DFT results

| Compound | Space group | Case | Method | Electron affinity χ [eV] |
|---|---|---|---|---|
| LiBiF4 | I41/a | (001) surface, 8.4 Å film | DFT (r2SCAN) | 3.02 |
| GeP | R3m | sheet, 1 layer | DFT (PBEsol) | 4.46 |
| Sc2Bi2Sb2Te9 | Cm | two-dimensional crystal, 2-layer | rVV10 | 4.39 |
| GaAlP2 | R-3m | (11-20) facet, film thickness 5.8 Å | HISS+SOC | 4.68 |